Computed values

## Si, C_i-Au_Si, most favourable atomic arrangement for each defect charge
r2SCAN results
remark: the spin is unsure
lowest principal elastic dipole moment at charge 0 (positive sign: defect expands the lattice): -6.9 eV
intermediate eigenvalue of the elastic dipole tensor in charge state 0 (positive for lattice expansion): 4.0 eV
highest principal component of the elastic dipole tensor, P_max (charge state 0, positive for expansion of the host): 15.0 eV

## alpha-quartz SiO2, Li_i-Al_Si, most favourable atomic arrangement for each defect charge
HSEsol results
remark: not checked against measurements
lowest principal elastic dipole moment at charge 0 (positive sign: defect expands the lattice): 1.4 eV
intermediate eigenvalue of the elastic dipole tensor in charge state 0 (positive for lattice expansion): 2.1 eV
highest principal component of the elastic dipole tensor, P_max (charge state 0, positive for expansion of the host): 5.4 eV

## cubic Y2O3 [Ia-3, no. 206], Al_Y-Al_Y, most favourable atomic arrangement for each defect charge
HSE06 results
remark: not checked against measurements
lowest principal elastic dipole moment at charge 0 (positive sign: defect expands the lattice): -30.9 eV
intermediate eigenvalue of the elastic dipole tensor in charge state 0 (positive for lattice expansion): -24.9 eV
highest principal component of the elastic dipole tensor, P_max (charge state 0, positive for expansion of the host): -14.8 eV

## zinc-blende GaP [F-43m], Te on P's site next to a vacancy of Ga, in its lowest form at each charge
HSE06 results
remark: the spin is unsure; not checked against measurements
lowest principal elastic dipole moment at charge 0 (positive sign: defect expands the lattice): 0.3 eV
intermediate eigenvalue of the elastic dipole tensor in charge state 0 (positive for lattice expansion): 1.6 eV
highest principal component of the elastic dipole tensor, P_max (charge state 0, positive for expansion of the host): 4.7 eV

## wurtzite GaN [P63mc], O on N's site next to Sn on Ga's site, in its lowest form at each charge
HSE06 results
remark: the pair may not be bound; not checked against measurements
lowest principal value of the force dipole tensor at defect charge q = +2, Fermi level at the top of the valence band (positive when it dilates the crystal): 6.5 eV
middle eigenvalue of the elastic dipole tensor, charge state +2, E_F at the valence band maximum (positive for lattice expansion): 12.0 eV
largest elastic dipole eigenvalue at charge +2, Fermi energy at the valence-band maximum (positive if the lattice expands): 12.6 eV

## AlN, Si_Al-Li_Al, most favourable atomic arrangement for each defect charge
DD-r²SCAN results
remark: not checked against measurements
lowest principal elastic dipole moment at charge 0 (positive sign: defect expands the lattice): -3.5 eV
intermediate eigenvalue of the elastic dipole tensor in charge state 0 (positive for lattice expansion): 0.4 eV
highest principal component of the elastic dipole tensor, P_max (charge state 0, positive for expansion of the host): 2.2 eV

## alpha-quartz GeO2 [P3121], P on Ge's site next to a vacancy of Ge, in its lowest form at each charge
r2SCAN results
remark: depends on the cell's size; not checked against measurements
lowest principal value of the force dipole tensor at defect charge q = -1, Fermi level at the top of the valence band (positive when it dilates the crystal): -20.4 eV
middle eigenvalue of the elastic dipole tensor, charge state -1, E_F at the valence band maximum (positive for lattice expansion): -6.2 eV
largest elastic dipole eigenvalue at charge -1, Fermi energy at the valence-band maximum (positive if the lattice expands): 1.2 eV

## zinc-blende GaAs [F-43m], Cu on Ga's site next to Se on As's site, in its lowest form at each charge
r2SCAN results
lowest principal elastic dipole moment at charge 0 (positive sign: defect expands the lattice): -5.3 eV
intermediate eigenvalue of the elastic dipole tensor in charge state 0 (positive for lattice expansion): 0.3 eV
highest principal component of the elastic dipole tensor, P_max (charge state 0, positive for expansion of the host): 0.4 eV

## hexagonal La2O3 [P-3m1, no. 164], Va_O-F_O, most favourable atomic arrangement for each defect charge
DD-r²SCAN results
remark: the spin is unsure; the supercell may bias an open shell's anisotropy; not checked against measurements
lowest principal value of the force dipole tensor at defect charge q = -2, Fermi level at the top of the valence band (positive when it dilates the crystal): 3.7 eV
middle eigenvalue of the elastic dipole tensor, charge state -2, E_F at the valence band maximum (positive for lattice expansion): 10.9 eV
largest elastic dipole eigenvalue at charge -2, Fermi energy at the valence-band maximum (positive if the lattice expands): 13.0 eV

## alpha-Al2O3, Zn_Al-F_O, most favourable atomic arrangement for each defect charge
HSEsol results
remark: not checked against measurements
lowest principal elastic dipole moment at charge 0 (positive sign: defect expands the lattice): 6.9 eV
intermediate eigenvalue of the elastic dipole tensor in charge state 0 (positive for lattice expansion): 9.7 eV
highest principal component of the elastic dipole tensor, P_max (charge state 0, positive for expansion of the host): 11.4 eV

## HfZrO4 [Pc, no. 7], Ta_Hf-N_O, ordered alloy, lowest-energy configuration for each charge state
HSE06 results
remark: not checked against measurements
lowest principal value of the force dipole tensor at defect charge q = -2, Fermi level at the top of the valence band (positive when it dilates the crystal): 0.4 eV
middle eigenvalue of the elastic dipole tensor, charge state -2, E_F at the valence band maximum (positive for lattice expansion): 7.6 eV
largest elastic dipole eigenvalue at charge -2, Fermi energy at the valence-band maximum (positive if the lattice expands): 13.2 eV

## C [Fd-3m], Ge on C's site next to N on C's site, in its lowest form at each charge
DD-r²SCAN results
lowest principal value of the force dipole tensor at defect charge q = +1, Fermi level at the top of the valence band (positive when it dilates the crystal): 28.3 eV
middle eigenvalue of the elastic dipole tensor, charge state +1, E_F at the valence band maximum (positive for lattice expansion): 31.6 eV
largest elastic dipole eigenvalue at charge +1, Fermi energy at the valence-band maximum (positive if the lattice expands): 31.6 eV